formula & space group & functional & per-atom electron population of the occupied S(3p) states & occupied S 3p band center relative to the valence band maximum [eV] \\
\hline
La2GeS5 & No. 14 & DFT-r2SCAN & 4.7 & -2.01 \\